Calculated properties

According to GGA-PBEsol, trigonal YLaO3 [P3m1, #156] (-0.75% strain applied along the [0001] axis) (remark: doubtful) has an orientationally averaged effective hole mass (harmonic average) of 1.128 mₑ.
At the LDA+U level, monoclinic ordered Mg2Ge0.5Sn0.5O4 [P2/m, #10] shows an orientationally averaged effective hole mass (harmonic average) of 1.707 mₑ.
According to GGA-PBE, CdB2HfO6 [R-3] has an orientationally averaged effective hole mass (harmonic average) of 1.181 mₑ.
At the GGA-PBE level, paraelectric LiNbO3 [R-3c] shows an orientationally averaged effective hole mass (harmonic average) of 1.905 mₑ.
At the LDA level, monoclinic ordered GeS0.25Se0.75 [Pm, #6] shows an orientationally averaged effective hole mass (harmonic average) of 0.513 mₑ.
According to r²SCAN, hexagonal Cs3IBr2 [P-6m2, #187] has an orientationally averaged effective hole mass (harmonic average) of 2.557 mₑ.
According to LDA, orthorhombic InBN2 [Pmma, #51] (remark: doubtful) has an orientationally averaged effective hole mass (harmonic average) of 0.728 mₑ.
At the PBE+D3(BJ) level, monoclinic ordered WS1.25Se0.75 [Cm, #8] (-0.5% strain applied along the [001] axis) shows an orientationally averaged effective hole mass (harmonic average) of 0.710 mₑ, an elastic strain energy of 0.348 meV per atom and a uniaxial stress (+ tensile, − compressive) of -1.127 GPa.
At the PBE+D3(BJ) level, tetragonal ordered Cd0.5Hg0.5BrI [P-4m2, #115] (remark: doubtful) shows an orientationally averaged effective hole mass (harmonic average) of 0.670 mₑ.
According to WC, monoclinic ordered CuIn0.75Al0.25O2 [P2/m, #10] (external pressure of 4 GPa) (remark: doubtful) has an orientationally averaged effective hole mass (harmonic average) of 1.411 mₑ.
At the LDA level, InGaP2 [Pmn21] (+2% uniaxial strain along [100]) shows an orientationally averaged effective hole mass (harmonic average) of 0.150 mₑ.
At the GGA-PBEsol level, monoclinic SnCd4S6 [Cc, #9] shows an orientationally averaged effective hole mass (harmonic average) of 0.489 mₑ.